Within r2SCAN meta-GGA, monoclinic TaVMoO8 in Cm (+2% uniaxial strain along [001]) is found to have a conduction-band effective mass of 1.30 m_e.
Within DFT-LDA, Mo in Fm-3m is found to have a D(E) averaged from about 0.2 eV below to about 0.2 eV above E_F of 1.264 states/eV per atom and a Fermi velocity averaged over the Fermi surface of 5.426 10⁵ m/s.
Within PET-OMat-S (machine-learned potential), rhombohedral CaCo2SnO6 in R32 is found to have a mean atomic volume of 10.3 Å³ per atom.
tetragonal Y2CH2 in I-4m2 was studied in GGA-PBEsol, where its formation energy equals -0.19 eV atom⁻¹.
WTiSi2 in Pmc21 (+1% biaxial strain in the (001) plane) was studied in PET-OMat-S (machine-learned potential), where its ΔE vs. the undeformed cell equals 2.507 meV atom⁻¹ and its ⟨σ_∥⟩ (tension positive) equals 2.724 GPa.
CdHgSSe in Pmm2 (+2.4% biaxial strain in the (001) plane) was studied in PET-OMat-S (machine-learned potential), where its mean atomic volume equals 28.8 Å³ per atom.
hexagonal HfTaNi6 in P-6m2 was studied in GGA-PBEsol, where its D(E) averaged from about 0.2 eV below to about 0.2 eV above E_F equals 0.464 states/eV per atom.
Within mBJ, triclinic Na2H4NiSe2O10 in P-1 (+1% biaxial strain in the (100) plane) is found to have a net magnetization of 0.11 μB per atom.
Within DFT-LDA, tetragonal HgIn2Te4 in I-4 is found to have a computed band-gap energy of 0.47 eV. As measured, it has a band gap of 0.86 eV (defect chalcopyrite (uncertain), 298 K).
Within vdW-DF-C09, rhombohedral Hf3Zr2N5 in R-3m (-1% biaxial strain in the (0001) plane) is found to have a D(E) averaged from about 0.2 eV below to about 0.2 eV above E_F of 0.320 states/eV per atom, a ΔE vs. the undeformed cell of 3.442 meV atom⁻¹ and a ⟨σ_∥⟩ (tension positive) of -4.847 GPa.
B2 FeRh in Pm-3m was studied in PET-OMat-S (machine-learned potential) (remark: without LO-TO splitting), where its highest optical phonon frequency at Γ equals 191 1/cm.
SnMoS4 in P-6m2 (+4.5% uniaxial strain along [0001]) was studied in r2SCAN+rVV10 (remark: without LO-TO splitting), where its highest optical phonon frequency at Γ equals 432 1/cm.
orthorhombic Al4PAs3 in Pmm2 (+2.25% biaxial strain in the (001) plane, other dimensions held) was studied in GGA-PBE (remark: doubtful), where its conduction-band effective mass equals 0.33 m_e.
Sr2HfRuO6 in P4/mcc was studied in GGA-PBEsol (remark: doubtful: it includes the strain energy of another functional's geometry), where its formation energy equals -2.69 eV atom⁻¹.
orthorhombic barium iodide (+4.5% biaxial strain in the (001) plane) was studied in GGA-PBEsol, where its lowest zone-center optical phonon frequency (negative if imaginary) equals 20.86 1/cm.
Within GGA-PBE, antifluorite copper(I) telluride (remark: doubtful) is found to have a D(E) averaged from about 0.2 eV below to about 0.2 eV above E_F of 0.047 states/eV per atom.
Within DFT-LDA, Ba2NaReO6 in Fm-3m (remark: doubtful: it includes the strain energy of another functional's geometry) is found to have a formation energy of -2.63 eV atom⁻¹.
Within PET-MAD-S 1.6 (machine-learned potential), monoclinic Ga4PAs2Sb in Pm is found to have a lowest zone-center optical phonon frequency (negative if imaginary) of 64.91 1/cm.
Se in P3121 was studied in PBEsol+D3(BJ), where its arithmetic mean of the Voigt and Reuss shear moduli equals 29.55 GPa, its Young's modulus (Voigt–Reuss–Hill average) equals 72.27 GPa and its energy relative to the P3221 phase equals 0.00 meV atom⁻¹. Measurements on it find a shear modulus of 6.46 GPa (gray) and a Young's modulus of 24 GPa.
Ca2HgB2O6 in R-3m was studied in r2SCAN meta-GGA, where its mean atomic volume equals 12.4 Å³ per atom.
Within GGA-PBEsol, 2H delafossite silver aluminate is found to have a lowest zone-center optical phonon frequency (negative if imaginary) of 48.60 1/cm, a relative permittivity ε_r (electronic contribution, averaged over directions) of 5.947, an orientationally averaged refractive index in the long-wavelength limit of 2.438 and a n_e − n_o of -0.170.
monoclinic Na2Cu2TeO6 in C2/m (+1% uniaxial strain along [001]) was studied in GGA-PBEsol, where its maximum local spin moment equals 0.543 μ_B, its ΔE vs. the undeformed cell equals 0.358 meV atom⁻¹ and its axial stress under uniaxial loading (tensile positive) equals 0.952 GPa.
trigonal Cd2SeTe in P3m1 was studied in PET-OMat-S (machine-learned potential), where its elastic constant C44 equals 12.33 GPa.
Within LAK, orthorhombic PbBiFeTiO6 in Imm2 is found to have a computed band-gap energy of 1.71 eV.